Simulation summary

r2SCAN with spin–orbit coupling gives YIn2CrS6 in R3, #146 an orbital moments (spins along [0.07 1 −0.01], Cr) of -0.019 μB and an orbital moments (spins along [1 0.47 0.27], Cr) of -0.019 μB.

r2SCAN with spin–orbit coupling predicts that FeRh9Zn2 in P4/mmm, #123 has an orbital moments (spins along c, Fe) of 0.065 μB and an orbital moments (spins along a, Fe) of 0.057 μB.

r2SCAN meta-GGA gives PdPt10In6 in C2/m, #12 a field gradient's asymmetry (Pd) of 0.17.

r2SCAN+rVV10 predicts that the 197Au Mössbauer spectrum of AuAlTe2 in Pccm, #49 has a quadrupole splitting (Au) of -4.67 mm/s, a field gradient Vzz (Au) of -43.6 ×10²¹ V/m² and a field gradient's asymmetry (Au) of 0.24.

r2SCAN meta-GGA gives V3NiIr2Ga2Al in Amm2, #38 a field gradient Vzz (Ir) of -1.92 ×10²¹ V/m² and a field gradient's asymmetry (Ir) of 0.63.

r2SCAN meta-GGA gives FeNi5Al6 in Cmmm, #65 a Curie Weiss temperature of 257 K.

r2SCAN meta-GGA predicts that LiIrSn4 in I4/mcm, #140 has a field gradient Vzz (Ir) of 0.29 ×10²¹ V/m² and a field gradient's asymmetry (Ir) of 0.00.

r2SCAN+U+rVV10 predicts that In2CrSnBr6 in P-1, #2 has an electron density of states mass of 1.9 m_e, an effective density of conduction states at 300 K of 6.4e+19 per cm³, a distance to the next conduction band of its spin of 0.25 eV, a distance to the conduction bottom of the other spin of 1.00 eV, a hole mass of 5.9 m_e and a hole density of states mass of 4.2 m_e.

r2SCAN+rVV10 gives Np(BH4)4 in P4_2/nmc, #137 (remark: has imaginary modes; without LO-TO splitting) a top optical phonon of 2656 cm⁻¹.

r2SCAN+rVV10 with HSE06 band edges predicts that R3m BaTiO3(11-20) on I41/amd NbBO4(100) has a valence offset (film less substrate) of -0.10 eV and a conduction offset (film less substrate) of -0.74 eV.

When Ru2Ge3 (Pbcn) is measured, the band gap is 0.52 eV (orthorhombic, resistivity vs temperature). GW (G₀W₀@r2SCAN) predicts that low-temperature Ru2Ge3 has a calculated band gap of 0.69 eV.

r2SCAN with spin–orbit coupling gives NbMnIr6 in P-6m2, #187 a magnetic anisotropy constant of 1.64 MJ/m³ and a magnetic anisotropy energy of 1.2 meV per magnetic atom.